## OCH3-terminated α-cristobalite SiO2(101) (4.9 OCH3/nm²), reaction OMe* + MoOCl4 → Cl* + MoOCl3(OMe), 1.63 nm² cell
HSE06-D3(BJ)//r²SCAN+rVV10 results
remark: not checked against measurements
reaction energy (from the separated reactants to the adsorbed products): -0.42 eV
reaction energy (from the separated reactants to the separated products): 0.04 eV
desorption energy of the gaseous product: 0.47 eV

## clean TiN(100), reaction Ru(tmm)(CO)3 → Ru(tmm)(CO)2* + CO* (Ru(tmm)(CO)3 = tricarbonyl(trimethylenemethane)ruthenium) at a full inhibitor layer of butanoic acid (bound by nPrCOOH → C4H7O2* + ½ H2; 5.6 per nm²), less one molecule per cell,, 1.78 nm² cell, gas at 10 Pa
transition-state theory on r²SCAN+rVV10 results
remark: not checked against measurements; a higher saddle may lie on the way; from a constrained structure, not a true saddle; its electronic state is in doubt; with estimated vibrations
Arrhenius activation energy of the reaction from the adsorbed state (250 °C): 2.36 eV
log10 of the prefactor of the reaction from the adsorbed state in s⁻¹ (250 °C): 11.3
log10 of the rate constant of the reaction from the adsorbed state in s⁻¹ (250 °C): -11.4
log10 of the reverse rate constant in s⁻¹ (250 °C): -3.1

## (001)-oriented monoclinic HfO2 with an aminated surface of 3.8 NH2 bridges and 3.8 OH bridges per nm², reaction MoF6 → MoF5* + F*, 1.06 nm² cell, gas at 10 Pa
transition-state theory on rev-vdW-DF2//r²SCAN+rVV10 results
remark: this method missed its lab check on sticking probabilities; includes a surface proton's move; other bonds change too; the product can fall back, so it assumes a further step that takes 1 s; the slab has a lower form
log10 of the net rate per site in s⁻¹, ignoring competing reactions (150 °C): 4.2
log10 of the net rate per site in s⁻¹, ignoring competing reactions (250 °C): 2.2
log10 of the net rate per site in s⁻¹, ignoring competing reactions (350 °C): -0.1
log10 of the net rate per site in s⁻¹, ignoring competing reactions (450 °C): -1.7

## bare Ru(0001), bis(cyclopentadienyl)cobalt adsorbed on a full inhibitor layer of butanethiol (bound by BuSH → C4H9S* + ½ H2; 5.7 per nm²), less one molecule per cell,, 1.57 nm² cell
transition-state theory on r²SCAN+rVV10 results
remark: not checked against measurements; with estimated vibrations
Arrhenius activation energy of molecular desorption (250 °C): 0.42 eV
log10 of the prefactor of molecular desorption in s⁻¹ (250 °C): 16.5
log10 of the rate constant of molecular desorption in s⁻¹ (150 °C): 11.4
log10 of the rate constant of molecular desorption in s⁻¹ (250 °C): 12.4
log10 of the rate constant of molecular desorption in s⁻¹ (350 °C): 13.1